Formula  Symmetry  System  Theory  Computed E_gap [eV]  expt.
In₂Al₃N₅  R3m, #160  P = 5 GPa  evGW@r2SCAN  2.46  -
Fr2Rb2Ag4TeSe3  Cm  -  HSE  0.87  -
anticotunnite Li₂S  -  -  DSH  5.87  -
pyrite-type MgSe2  Pa-3  -  PBE0-1/3  3.97  -
Cs₂Sr₂PBi  P4mm, #99  +3% isotropic strain within the (100) plane  r²SCAN  1.17  -
NiAs-type PtSn  P63/mmc  -1.5% biaxial strain in the (0001) plane  HSE  0.00  unstrained PtSn (B8_1, P63/mmc): band gap = 0 eV (a metal, no gap)
GaN  -  -1.2% strain applied along the [11̄00] axis  HSE  3.17  unstrained GaN (wurtzite, P63mc): band gap = 3.4 eV (at Γ)
NaTaOCl₄  C2, #5  -2.4% (100) biaxial strain, out-of-plane dimension fixed  GGA-PBEsol  2.62  -